rock-salt MgO, interstitial gold
functional: HSE
remark: further charges may be stable
zero-phonon line (ZPL) for hole capture at q = 0: 5.20 eV
E<sub>rel</sub> (h⁺ capture at q = 0): 1.51 eV
average vibrational quantum for hole capture by a center of charge 0: 56 meV
classical hole capture barrier (q = 0): 2.26 eV
PL peak position for radiative hole capture by the 0 charge state: 3.69 eV
PL band width W(300 K) for hole capture by the 0 state: 0.77 eV

Sr2YTaO6 [P21/c], Y on Sr's site
functional: r2SCAN with HSE06 band edges
remark: further charges may be stable
zero-phonon line (ZPL) for hole capture at q = 0: 4.94 eV
E<sub>rel</sub> (h⁺ capture at q = 0): 0.98 eV
average vibrational quantum for hole capture by a center of charge 0: 77 meV
lower bound on the Huang–Rhys factor S for hole capture in charge state 0: 12.7
classical hole capture barrier (q = 0): 3.97 eV
PL peak position for radiative hole capture by the 0 charge state: 3.95 eV

β-NaFeO2-type MgN<sub>2</sub>Si, nitrogen-site carbon, 4a site at (0.11, 0.16, 0.42)
functional: r2SCAN with HSE06 band edges
emission bandwidth at 300 K for electron capture by a center of charge 0: 0.60 eV

B<sub>2</sub>CrF<sub>8</sub> [C2/c, #15], (1 1 0) surface, top layer F, then 3 F
functional: r2SCAN+U
outward relaxation of surface F atoms relative to the slab center: 0.89 Å

Ag<sub>10</sub>O<sub>13</sub>Si<sub>4</sub> [P-1, #2], oxygen self-interstitial, atomic chemical potentials pinned by the products of host decomposition
functional: r2SCAN with HSE06 band edges
formation energy at the VBM for charge state -2: 4.55 eV

Ta2As [Pnnm], (100) surface, ending in TaAs over Ta
functional: r²SCAN
WF: 4.10 eV

Sb0.5Bi0.5 [R-3m], random alloy
functional: r2SCAN+rVV10
ΔH<sub>f</sub>: 0.01 eV per atom

HfSbSc [P4/nmm, #129], (0 0 1) surface, top layer Sc, then Sb
functional: r²SCAN
WF: 2.84 eV

AlO<sub>3</sub>V [P-1, #2], (0 0 1) surface, top layer V, then 3 O, from the bulk band edges
functional: r2SCAN+U
electron affinity χ: 2.99 eV

Ba<sub>2</sub>N<sub>3</sub>V [Cmce, #64], interstitial hydrogen
functional: HSE
remark: further charges may be stable
ε(+1/−1) − E<sub>v</sub>: 1.95 eV
E<sub>c</sub> − ε(+1/−1): 0.46 eV

β-N<sub>4</sub>Si<sub>3</sub>, interstitial platinum
functional: DD-RSH-CAM
remark: further charges may be stable
ε(+3/+2) − E<sub>v</sub>: 0.12 eV
E<sub>c</sub> − ε(+3/+2): 6.79 eV
ε(+2/+1) − E<sub>v</sub>: 1.36 eV
E<sub>c</sub> − ε(+2/+1): 5.55 eV
ε(+1/0) − E<sub>v</sub>: 2.65 eV
donor ionization energy (+1/0): 4.26 eV

As<sub>2</sub>CuGa<sub>3</sub>Te<sub>2</sub> [P-4m2, #115], copper-on-gallium antisite defect, 1d (0, 0, 0.5), growth limit minimizing the defect's ΔH<sub>f</sub>
functional: r2SCAN+rVV10 with HSE06 band edges
remark: further charges may be stable
formation energy at the VBM for charge state 0: 0.85 eV
formation energy at the VBM for charge state -1: 0.88 eV
formation energy at the VBM for charge state -2: 1.02 eV

TiMnIrGe [F-43m], (111) surface, ending in Ti over Ir and, on the other side, ending in Mn over Ge
functional: r²SCAN
average surface energy: 2.58 J/m^2
mean direction-averaged surface stress (tensile positive): 1.8 N/m

clinoenstatite (MgO<sub>3</sub>Si) [P2<sub>1</sub>/c, #14], oxygen self-interstitial
functional: r2SCAN with HSE06 band edges
remark: further charges may be stable
acceptor ionization energy (0/−1): 2.67 eV
E<sub>c</sub> − ε(0/−1): 4.06 eV
ε(−1/−2) − E<sub>v</sub>: 3.22 eV
E<sub>c</sub> − ε(−1/−2): 3.50 eV

AlO<sub>6</sub>ScTe [P-31c, #163], vacant aluminum site
functional: r2SCAN with HSE06 band edges
remark: further charges may be stable
ε(+2/+1) − E<sub>v</sub>: 1.13 eV
E<sub>c</sub> − ε(+2/+1): 4.16 eV
ε(+1/−1) − E<sub>v</sub>: 1.43 eV
E<sub>c</sub> − ε(+1/−1): 3.86 eV
ε(−2/−3) − E<sub>v</sub>: 2.03 eV
E<sub>c</sub> − ε(−2/−3): 3.26 eV

diamond-cubic Si, migration of the platinum interstitial, net charge 0
functional: CCSD(T) embedded in RPA+
E<sub>m</sub> (3D): 0.22 eV